We ran HSE06 on GeMg$_2$O$_6$Sn [R3] and found that its computed energy gap is 5.05 eV.
When Al$_4$S$_7$Sr [C2/c] (uniaxial strain ∥ [010]: +1%) is calculated with HSE06, the computed energy gap is 3.83 eV.
We ran r2SCANh on GeSi$_{11}$ [Pmm2] and found that its computed energy gap is 1.20 eV.
When Ge$_3$Si$_2$Sn [I$\bar{4}$m2] (uniaxial strain ∥ [001]: -2%) is calculated with LC-ωPBE, the computed energy gap is 4.87 eV.
When Al$_5$Nb$_3$ [Pmmm] is calculated with HSE06, the computed energy gap is 0.00 eV.
We ran HSE06 on LaZrCo2Si2 [P-3m1] (-3% biaxial strain in the (0001) plane) and found that its computed energy gap is 0.00 eV.
We ran r2SCAN on LiSTeY [P3m1] and found that its computed energy gap is 2.15 eV.
We ran r2SCAN+SOC on Pt$_4$ScYZn$_6$ [Immm] and found that its computed energy gap is 0.00 eV.